Computed values

| Formula | Space group | Theory | Result |
|---|---|---|---|
| F₅O₇V₆ | P1 | r2SCAN+U | depth of the opposite-spin VBM below the overall VBM 2.21 eV; spin splitting between the conduction band edges 1.33 eV |
| AuInTi₆ | Pm3̄ | DFT-r2SCAN | bulk elastic modulus 125 GPa |